Simulation summary

Within optPBE-vdW, a (10-10) film of TiCr2 (about 8 Å thick, with Fe for the outermost Cr) is found to have an electron work function of 4.21 eV.